Formula & Symmetry & System & Functional & Result \\
\hline
cubic BAs & F-43m & (110) surface, 10.2 Å film & DFT-PBE & mean distance to the nearest neighbour 2.049 Å; distance between the film's outermost nuclei 8.840 Å; shortest distance between two atoms 2.007 Å \\
Ga$_2$AlP$_3$ & - & (010) surface slab, ~12 Å thick ({110} of the parent cubic lattice), outermost P replaced by Sb & HSE06@PBE & electron affinity 3.85 eV \\